Calculated properties

Q: What does HSE give for the (100) surface plane of ScAsS in P4/nmm (thickness t = 7.3 Å)?
A: The valence band maximum below the vacuum level is 5.30 eV.